{"formula": "4H-SiC", "sg": "P63mc", "case": "Sc on Si's site next to Ti on Si's site", "xc": "HSE06 hybrid DFT", "remark": "at or just beyond a band edge in HSE06", "transition level above valence band (+1/0) [eV]": -0.10, "transition level below conduction band (+1/0) [eV]": 3.24}
{"formula": "KNa2YSi6O15", "sg": "Imma", "case": "Al-on-Si substitution, Wyckoff 16j, x = 0.17, y = 0.15, z = 0.47", "xc": "r²SCAN with HSE06 band edges", "transition level above valence band (0/-1) [eV]": 1.55, "transition level below conduction band (0/-1) [eV]": 5.16}
{"formula": "CoSbS", "sg": "Pbca", "case": "Co vacancy", "xc": "r²SCAN with HSE06 band edges", "remark": "further charges may be stable", "transition level above valence band (0/-1) [eV]": 0.18, "transition level below conduction band (0/-1) [eV]": 0.81}
{"formula": "monoclinic ZrO2", "case": "Cl-on-O substitution neighboring a Sc-on-Zr substitution", "xc": "r2SCAN meta-GGA", "transition level above valence band (+2/0) [eV]": 0.15, "transition level above valence band (0/-1) [eV]": 4.18}
{"formula": "In2MoO6", "sg": "P42/mnm", "case": "interstitial H", "xc": "DD-RSH-CAM", "remark": "further charges may be stable", "transition level above valence band (+1/0) [eV]": 2.56, "transition level below conduction band (+1/0) [eV]": 0.56}
{"formula": "B3 MgS", "case": "F-on-S substitution", "xc": "r²SCAN with HSE06 band edges", "transition level above valence band (+1/0) [eV]": 3.59, "transition level below conduction band (+1/0) [eV]": 0.94, "transition level above valence band (0/-1) [eV]": 3.77, "transition level below conduction band (0/-1) [eV]": 0.75}
{"formula": "HfTiO4", "sg": "I41/a", "case": "Hf antisite on the Ti site", "xc": "HSE06 hybrid DFT", "transition level above valence band (+2/0) [eV]": 0.66, "transition level below conduction band (+2/0) [eV]": 4.30}
{"formula": "Rb3Pr3P4S16", "sg": "P-1", "case": "S vacancy, site 2i at 0.27 0.08 0.7", "xc": "DD-RSH-CAM", "remark": "further charges may be stable; 4f levels left out", "transition level above valence band (+2/+1) [eV]": 0.91, "transition level below conduction band (+2/+1) [eV]": 3.24, "transition level above valence band (+1/0) [eV]": 1.42, "transition level below conduction band (+1/0) [eV]": 2.73}
{"formula": "wurtzite AlN", "sg": "P63mc", "case": "Ti on Al's site next to interstitial H", "xc": "PBE0", "transition level above valence band (+2/0) [eV]": 2.65, "transition level above valence band (0/-1) [eV]": 4.54, "transition level above valence band (-1/-2) [eV]": 5.97}
{"formula": "B-Ta2O5", "case": "Zr-on-Ta substitution", "xc": "HSE06 hybrid DFT", "transition level above valence band (+1/-1) [eV]": 0.92, "transition level below conduction band (+1/-1) [eV]": 3.78}
{"formula": "alpha-GaGeTe", "case": "As-on-Te substitution", "xc": "r²SCAN+rVV10 with HSE06 band edges", "transition level above valence band (0/-1) [eV]": 0.03, "transition level below conduction band (0/-1) [eV]": 0.87}
{"formula": "CuAl3As2Se2", "sg": "P-4m2", "case": "F-on-Se substitution", "xc": "HSE06 hybrid DFT", "transition level above valence band (+1/-1) [eV]": 1.46, "transition level below conduction band (+1/-1) [eV]": 0.57}